Compound & Symmetry & System & Functional & Remark & b(⁹¹Zr) (axial hf coupling, A∥ = a + 2b) [MHz] \\
\hline
monoclinic ZrO2 & P21/c & Mg on Zr's site next to N on O's site, charge 0, spin 1/2, on the O site with 3 Zr at a mean 2.09 Å, about C1 symmetry, nucleus: Zr with 6 O at 2.11 to 2.22 Å and 1 N at 2.24 Å, 2.24 Å from the atom with the most spin & PBEsol on HSE06 geometries & the isotropic part lacks core polarization & 0.50 \\